Computed values

Q: What does PBEsol on rescaled r2SCAN geometries give for a suspended (010)-oriented film, 0.39 nm in thickness, of Cu₃Al (Pmmn) (3 atomic planes, both surfaces terminated by mixed Al-Cu layers, setting with b longer than a) (remark: not checked against measurements)?
A: The energy per atom relative to the bulk crystal at 0 K (excess atoms referenced to Al metal) is 0.619 eV per atom and the E_excess/A_nominal at 0 K (surplus atoms vs. metallic Al) is 1.60 J m⁻².

Task: estimate the PBEsol on rescaled r2SCAN geometries result for a suspended (011̄2)-oriented film, 0.63 nm in thickness, of Pt₂Al₃ (P3̄m1) (9-atomic-layer-thick film) (remark: not checked against measurements).
Answer: formation energy per atom relative to the parent bulk crystal at 0 K 0.514 eV per atom and excess energy normalized by the nominal surface area at 0 K 1.64 J m⁻²

Task: estimate the r2SCAN result for a free-standing 0.46 nm diameter [110] nanowire of Pt2Si (I4/mmm) (6 atoms per repeat, as Pt4Si2) (remark: not checked against measurements; partly reconstructed from the ideal cut).
Answer: formation energy per atom relative to the parent bulk crystal at 0 K 1.386 eV per atom and excess energy normalized by the nominal surface area at 0 K 1.65 J m⁻²

Task: estimate the r2SCAN result for a suspended (001)-oriented film, 1.08 nm in thickness, of Al₃Zr (I4/mmm) (D0_23 structure, 7-layer slab, both surfaces Al-terminated, cut plane 2.14 Å above the next mixed Al/Zr layer) (remark: not checked against measurements).
Answer: energy per atom relative to the bulk crystal at 0 K (excess atoms referenced to Al metal) 0.280 eV per atom and E_excess/A_nominal at 0 K (surplus atoms vs. metallic Al) 1.40 J m⁻²

Q: What does r2SCAN give for a free-standing 1.07 nm thick (001) film of TiSi2 (Cmcm) (6 atomic layers) (remark: not checked against measurements)?
A: The formation energy per atom relative to the parent bulk crystal at 0 K is 0.276 eV per atom and the excess energy normalized by the nominal surface area at 0 K is 1.67 J m⁻².

Q: What does r2SCAN give for a suspended (101)-oriented film, 1.12 nm in thickness, of Mo₂N (I4₁/amd) (atomic layers: 18, termination: Mo on both faces, as-cut spacing to next Mo/N layer: 0.94 Å) (remark: not checked against measurements)?
A: The formation energy per atom relative to the parent bulk crystal at 0 K is 0.380 eV per atom and the excess energy normalized by the nominal surface area at 0 K is 2.86 J m⁻².

Q: What does r2SCAN give for a suspended (110)-oriented film, 0.44 nm in thickness, of Ru₂Al₃ (I4/mmm) (2-atomic-layer-thick film) (remark: not checked against measurements; magnetic here, unlike the bulk, perhaps spuriously)?
A: The formation energy per atom relative to the parent bulk crystal at 0 K is 0.891 eV per atom and the excess energy normalized by the nominal surface area at 0 K is 2.30 J m⁻².

Q: What does PBEsol on rescaled r2SCAN geometries give for an isolated [110] nanowire with a diameter of 0.48 nm, made of OsSi (Pm3̄m) (modeled as a periodic Os₃Si₃ cell of 6 atoms) (remark: not checked against measurements; partly reconstructed from the ideal cut)?
A: The formation energy per atom relative to the parent bulk crystal at 0 K is 1.915 eV per atom and the excess energy normalized by the nominal surface area at 0 K is 2.92 J m⁻².

Q: What does RPBE on rescaled r2SCAN geometries give for an isolated [100] nanowire with a diameter of 1.17 nm, made of OsAl (Pm3̄m) (modeled as a periodic Al₁₂Os₁₂ cell of 24 atoms) (remark: not checked against measurements)?
A: The formation energy per atom relative to the parent bulk crystal at 0 K is 0.729 eV per atom and the excess energy normalized by the nominal surface area at 0 K is 2.48 J m⁻².

Q: What does RPBE on rescaled r2SCAN geometries give for a suspended (101̄1)-oriented film, 0.78 nm in thickness, of TaSi₂ (P6₂22) (atomic layers: 20, termination: Si on both faces, as-cut spacing to next Si layer: 0.67 Å) (remark: not checked against measurements)?
A: The energy ΔE above the bulk crystal at T = 0 K with diamond-phase Si as the reservoir for atoms in excess of stoichiometry is 0.431 eV per atom and the 0 K surface excess energy per nominal area with a diamond-cubic silicon reservoir for off-stoichiometric atoms is 1.83 J m⁻².

Task: estimate the RPBE on rescaled PBEsol geometries result for a free-standing 0.87 nm diameter [110] nanowire of Ni (Fm-3m) (14 atoms per repeat) (remark: not checked against measurements).
Answer: formation energy per atom relative to the parent bulk crystal at 0 K 0.613 eV per atom and excess energy normalized by the nominal surface area at 0 K 1.96 J m⁻²

Task: estimate the PBEsol on rescaled r2SCAN geometries result for a free-standing 0.94 nm diameter [100] nanowire of RhSi (Pnma) (28 atoms per repeat, as Rh14Si14) (remark: not checked against measurements; partly reconstructed from the ideal cut).
Answer: formation energy per atom relative to the parent bulk crystal at 0 K 0.744 eV per atom and excess energy normalized by the nominal surface area at 0 K 2.06 J m⁻²

Task: estimate the r2SCAN result for a suspended (100)-oriented film, 2.93 nm in thickness, of HfN (Fm3̄m) (13-atomic-layer-thick film) (remark: not checked against measurements).
Answer: formation energy per atom relative to the parent bulk crystal at 0 K 0.081 eV per atom and excess energy normalized by the nominal surface area at 0 K 1.65 J m⁻²